Compound & Space group & Method & Bulk modulus [GPa] \\
\hline
MgZn4Se5 & I-4 & LDA & 72 \\